Task: estimate the r²SCAN result for an O atom (bonded to 4 In; to 3 In without the defect; 2.67 Å from the defect) at an O vacancy holding one H (charge +1; as H on metal; the missing O was bonded to 4 In; nearest metals In at 2.0 Å, In at 2.1 Å, In at 2.2 Å, In at 2.8 Å and In at 3.7 Å) in amorphous oxide with a metal composition of In:Ga:Zn = 4:1:1 (remark: not checked against measurements; a learned potential made the glass; without the cell's charged background, about 0.2 eV higher per unit of positive charge; with the core hole its sign may differ).
Answer: initial-state O 1s core-level binding energy shift relative to the O average in the defect-free film 0.19 eV and initial-state ΔBE(O 1s) vs. the same atom without the defect 0.64 eV

Q: What does r²SCAN give for an O atom (bonded to 1 In and 2 Ga; 2.18 Å from the defect) at interstitial H (charge +1; as a hydroxyl; nearest metals Ga at 2.4 Å, Ga at 2.4 Å, Zn at 2.4 Å, Ga at 2.7 Å and Zn at 2.9 Å) in amorphous oxide with a metal composition of In:Ga:Zn = 1:2:1 (remark: not checked against measurements; a learned potential made the glass; without the cell's charged background, about 0.2 eV higher per unit of positive charge; with the core hole its sign may differ)?
A: The initial-state O 1s core-level binding energy shift relative to the O average in the defect-free film is -0.13 eV and the initial-state ΔBE(O 1s) vs. the same atom without the defect is 0.08 eV.

Q: What does r²SCAN give for an O atom (bonded to 3 In and 1 Ga; 2.76 Å from the defect) at interstitial H (charge -1; as a hydroxyl; nearest metals Zn at 2.4 Å, In at 2.6 Å, In at 3.0 Å, Ga at 3.2 Å and Ga at 3.2 Å) in amorphous InGaZnO4 of low density (5.24 g/cm³) (remark: not checked against measurements; a learned potential made the glass; metals trap two of the electrons, and in HSE06 such forms are almost never as stable as charge +1; includes a lasting rearrangement of the glass; without the cell's charged background, about 0.2 eV higher per unit of positive charge; with the core hole its sign may differ)?
A: The initial-state O 1s core-level binding energy shift relative to the O average in the defect-free film is 0.18 eV and the initial-state ΔBE(O 1s) vs. the same atom without the defect is -0.02 eV.

Q: What does r²SCAN give for an O atom (bonded to 3 In and 1 Zn; 1.57 Å from the defect) at interstitial H (charge +1; as a hydroxyl; nearest metals Zn at 2.4 Å, Zn at 2.6 Å, In at 2.6 Å, In at 2.8 Å and In at 3.0 Å) in amorphous oxide of In and Zn in the atomic ratio 1:1 (remark: not checked against measurements; a learned potential made the glass; without the cell's charged background, about 0.2 eV higher per unit of positive charge; with the core hole its sign may differ)?
A: The initial-state O 1s core-level binding energy shift relative to the O average in the defect-free film is -0.04 eV and the initial-state ΔBE(O 1s) vs. the same atom without the defect is 0.47 eV.